Simulation summary

We ran MS1 on neutral V_Pd (site 3 of 4) in tetragonal HfPd9Sc2 (P4/mmm, no. 123) (simulation box of 24 atoms) and found that its near-Fermi-level density of states (DOS, window half-width ≈ 0.4 eV) is 0.510 states/eV per atom.

When Na substituting for Sr in SrZnF5 (C2/c) (1 in 4) is calculated with r²SCAN+D4+SOC (remark: doubtful: the average over energy may be far from the value at the Fermi level itself, and can even change the other way), the near-Fermi-level density of states (DOS, window half-width ≈ 0.4 eV) is 0.643 states/eV per atom.

We ran PBEsol on tetragonal AgBa4In (P4/mmm, no. 123) and found that its near-Fermi-level density of states (DOS, window half-width ≈ 0.4 eV) is 1.030 states/eV per atom.

When neutral V_C (site 5 of 6) in trigonal C6MoSi4W (P3m1, no. 156) (simulation box of 48 atoms) is calculated with TM, the near-Fermi-level density of states (DOS, window half-width ≈ 0.4 eV) is 0.332 states/eV per atom.

We ran HISS on orthorhombic CoGeNi (Pmc2_1, no. 26) and found that its near-Fermi-level density of states (DOS, window half-width ≈ 0.4 eV) is 0.378 states/eV per atom.

When neutral Au_Ti in tetragonal AuTi (P4/mmm, no. 123) (simulation box of 32 atoms) is calculated with r²SCAN, the near-Fermi-level density of states (DOS, window half-width ≈ 0.4 eV) is 1.131 states/eV per atom.

We ran HSE06 on Au_Pd (site 3 of 4) in tetragonal Pd9WZn2 (P4/mmm, no. 123) (Au doping level: 2.78%) and found that its near-Fermi-level density of states (DOS, window half-width ≈ 0.4 eV) is 0.358 states/eV per atom.

We ran N12 on a neutral La vacancy in La2AgAu3Sn4 (P-4m2) (30-atom cell) and found that its near-Fermi-level density of states (DOS, window half-width ≈ 0.4 eV) is 0.496 states/eV per atom.

When VCuGa2 (P4/mmm) is calculated with HSE06, the near-Fermi-level density of states (DOS, window half-width ≈ 0.4 eV) is 0.230 states/eV per atom.

When tetragonal RuSi2V5 (P-4m2, no. 115) is calculated with r²SCAN+SOC, the near-Fermi-level density of states (DOS, window half-width ≈ 0.4 eV) is 0.552 states/eV per atom.

When Mo_Cu (site 1 of 2) in famatinite-type Cu3SbSe4 (Mo doping level: 6.67%) is calculated with BLYP, the near-Fermi-level density of states (DOS, window half-width ≈ 0.4 eV) is 0.405 states/eV per atom.

When triclinic Al10CuMo (P-1, no. 2) is calculated with vdW-DF2, the near-Fermi-level density of states (DOS, window half-width ≈ 0.4 eV) is 0.494 states/eV per atom.

When Ge_Al in cubic AlNY3 (Pm-3m, no. 221) (1 out of 7) is calculated with MS1, the near-Fermi-level density of states (DOS, window half-width ≈ 0.4 eV) is 0.402 states/eV per atom.

We ran HSE12 on tetragonal CrV7 (I4/mmm, no. 139) and found that its near-Fermi-level density of states (DOS, window half-width ≈ 0.4 eV) is 1.029 states/eV per atom.

When hexagonal As3MgNi6P (P-6m2, no. 187) is calculated with r²SCAN-L, the near-Fermi-level density of states (DOS, window half-width ≈ 0.4 eV) is 0.574 states/eV per atom.

When Cr_Ni (site 1 of 2) in tetragonal GeNi3S4 (I-42m, no. 121) (1 out of 12) is calculated with PBEsol, the near-Fermi-level density of states (DOS, window half-width ≈ 0.4 eV) is 0.745 states/eV per atom, the near-EF spin polarization is 4.99 % and the highest spin moment of any atom is 2.336 μ_B.

When neutral As_B (site 1 of 5) in monoclinic As4B5Ga3N4 (Cm, no. 8) (simulation box of 32 atoms) is calculated with rMS-RPBEl, the near-Fermi-level density of states (DOS, window half-width ≈ 0.4 eV) is 0.085 states/eV per atom.

When Co10NiPtAl4 (Imm2) is calculated with PBEsol, the near-Fermi-level density of states (DOS, window half-width ≈ 0.4 eV) is 1.215 states/eV per atom, the near-EF spin polarization is -62.65 %, the highest spin moment of any atom is 1.329 μ_B and the formation energy referenced to the Amm2 phases of Co5NiAl2 and Co5PtAl2 is 1.876 meV/atom.

When neutral V_Pd in hexagonal GaO2Pd (P6_3/mmc, no. 194) (simulation box of 32 atoms) is calculated with PBEsol, the near-Fermi-level density of states (DOS, window half-width ≈ 0.4 eV) is 0.443 states/eV per atom.

We ran r²SCAN+rVV10 on neutral Si_Ni in tetragonal Ni2Si2Sr (I4/mmm, no. 139) (simulation box of 25 atoms) and found that its near-Fermi-level density of states (DOS, window half-width ≈ 0.4 eV) is 0.500 states/eV per atom.

When a neutral Nb vacancy in SrNb6Sn6 (P6/mmm) (26-atom cell) is calculated with LDA, the near-Fermi-level density of states (DOS, window half-width ≈ 0.4 eV) is 0.726 states/eV per atom.

When tetragonal Cu4LaRh2 (I4/mmm, no. 139) is calculated with PBEsol, the near-Fermi-level density of states (DOS, window half-width ≈ 0.4 eV) is 0.754 states/eV per atom.

When BaNi2Ge (P63/mmc) is calculated with HSE06, the near-Fermi-level density of states (DOS, window half-width ≈ 0.4 eV) is 0.511 states/eV per atom.

We ran HSE06 on SrMg8Ir4 (I4/mmm) and found that its near-Fermi-level density of states (DOS, window half-width ≈ 0.4 eV) is 0.453 states/eV per atom.